A C atom (in CH3O; bonded to 3 H and O) of the adsorbed product of the step OH* + MeOH → OMe* + H2O on hydroxylated anatase TiO2(001) surface (4.7 terminal OH/nm²) (surface coverage 0.78 nm⁻²) was studied in r2SCAN+rVV10 (remark: the real surface's full reconstruction is left out; the product may have lower forms), where its bond length C-H equals 1.09 Å, its bond length C-O equals 1.43 Å and its height above the adsorbate-free surface's top heavy atom equals 1.3 Å.
A C atom (bonded to 3 H and N; one of 2 alike) of intact adsorbed HNMe2 on Si0.5Ge0.5(100)-p(2×2) (clean, asymmetric-dimer model) (surface coverage 0.82 nm⁻²) was studied in r2SCAN+rVV10 (remark: one random arrangement of the alloy), where its bond length C-H equals 1.09 Å, its bond length C-N equals 1.48 Å and its height above the adsorbate-free surface's top heavy atom equals 1.1 Å.
A C atom (in C3H9NOZr; bonded to 2 H, N and C) of the adsorbed product of the step (O)2Zr(NEtMe)2* + H2O → (O)2Zr(NEtMe)(OH)* + HNEtMe (earlier: Zr(NEtMe)4 binds at O-H and loses NEtMe as HNEtMe, then the grafted group loses NEtMe as HNEtMe to another O-H) on hydroxylated monoclinic ZrO2 (-111) facet with 4.5 μ-OH groups per nm² (surface coverage 0.75 nm⁻²) was studied in r2SCAN+rVV10 (remark: the product may have lower forms), where its bond length C-H equals 1.10 Å, its bond length C-N equals 1.45 Å, its bond length C-C equals 1.52 Å and its height above the adsorbate-free surface's top heavy atom equals 3.5 Å.
Within r2SCAN+rVV10, a C atom (in CHF; bonded to H and F, and to N of the surface) of reacted CHF3 (split into CHF (on N) and 2 × F (on Si)) on bare β-Si3N4 (0001) surface (surface coverage 0.67 nm⁻²) (remark: the surface is metastable, as it has a lower form; other products may be lower) is found to have a bond length C-H of 1.09 Å, a bond length C-F of 1.31 Å, a bond length C-N (to the surface) of 1.27 Å and a height above the adsorbate-free surface's top heavy atom of 0.9 Å.
Within r2SCAN+rVV10, a C atom (bonded to H, 2 C and Pt) of intact adsorbed Pt(MeCp)Me3 on adsorbate-free Co(0001) (surface coverage 1.19 nm⁻²) (remark: at best metastable, as a reacted form is lower) is found to have a bond length C-H of 1.08 Å, a shortest bond length C-C of 1.41 Å, a longest bond length C-C of 1.44 Å, a bond length C-Pt of 2.32 Å and a height above the adsorbate-free surface's top heavy atom of 3.0 Å.
Within r2SCAN+rVV10, a C atom (in C2H5; bonded to 2 H and C, and to 3 W of the surface; one of 2 alike) of the adsorbed product of the step ZnEt* → Zn* + Et* (earlier: ZnEt2 dissociates at its bond to Et) on bare W(110) (coverage 0.88 per nm²) (remark: the product may have lower forms) is found to have a bond length C-H of 1.13 Å, a bond length C-C of 1.52 Å, a shortest bond length C-W (to the surface) of 2.26 Å, a longest bond length C-W (to the surface) of 2.46 Å and a height above the adsorbate-free surface's top heavy atom of 1.8 Å.
A C atom (in C7H11HfN; bonded to H, 2 C and Hf; one of 5 alike) of the adsorbed product of the step O-H* + O-Hf(C5H5)(NMe2)2* → (O)2Hf(C5H5)(NMe2)* + HNMe2 (earlier: HfCp(NMe2)3 binds at O-H and loses NMe2 as HNMe2) on hydroxylated monoclinic HfO2 (001) facet with 7.6 μ-OH groups per nm² (surface coverage 0.95 nm⁻²) was studied in r2SCAN+rVV10 (remark: the product may have lower forms), where its bond length C-H equals 1.08 Å, its shortest bond length C-C equals 1.41 Å, its longest bond length C-C equals 1.42 Å, its bond length C-Hf equals 2.57 Å and its height above the adsorbate-free surface's top heavy atom equals 3.5 Å.
Within r2SCAN+rVV10, a C atom (in C12H10Co2O6; bonded to H, C and 2 Co) of reacted dicobalt hexacarbonyl tert-butylacetylene (rearranged) on p(2×1)-O/Mo(110) (0.5 ML, threefold hollow) (surface coverage 0.55 nm⁻²) (remark: other products may be lower) is found to have a bond length C-H of 1.08 Å, a bond length C-C of 1.43 Å, a shortest bond length C-Co of 1.93 Å, a longest bond length C-Co of 1.98 Å and a height above the adsorbate-free surface's top heavy atom of 3.3 Å.
Within r2SCAN+rVV10, a C atom (in C8H17FeN2; bonded to 3 H and C; C-C 1.53 Å; one of 4 alike) of the adsorbed product of the step O-H* + Fe(iPr-amd)2 → O-Fe(iPr-amd)* + HiPr-amd (iPr-amd = N,N'-diisopropylacetamidinato) on low-cristobalite SiO2 (101) facet terminated by single silanols at 4.9/nm² (surface coverage 0.61 nm⁻²) (remark: the product may have lower forms) is found to have a bond length C-H of 1.09 Å and a height above the adsorbate-free surface's top heavy atom of 1.8 Å.
A C atom (bonded to 3 H and C; one of 6 alike) of intact adsorbed Mo(NtBu)2(NMe2)2 on adsorbate-free Cu(111) (surface coverage 0.67 nm⁻²) was studied in r2SCAN+rVV10, where its bond length C-H equals 1.09 Å, its bond length C-C equals 1.53 Å and its height above the adsorbate-free surface's top heavy atom equals 4.9 Å.